Simulation summary

Within r2SCAN, an O atom (of a hydroxyl; neighbours In at 2.06 Å (which has 4 O), In at 2.30 Å (5 O); H at 0.968 Å; 0.97 Å from the defect) at interstitial H (charge +1; as a hydroxyl; nearest metals In at 2.6 Å, In at 2.6 Å, Zn at 3.7 Å, Zn at 3.7 Å and Zn at 3.8 Å) in amorphous InGaZnO4 of low density (4.75 g/cm³) (remark: not checked against measurements; a learned potential made the glass; without the cell's charged background, about 0.2 eV higher per unit of positive charge; with the core hole its sign may differ) is found to have an initial-state O 1s binding energy relative to the average for oxygen in the defect-free film of 0.73 eV and an initial-state chemical shift of the O 1s XPS binding energy from the same atom's defect-free value of 0.74 eV.